LDA (VWN) run on monoclinic HfPtS₄ in P2/m, #10, biaxially strained by +1.6% in the (001) plane (remark: doubtful: it includes the strain energy of another functional's geometry) finished: energy relative to the unstrained cell = 7.986 meV/atom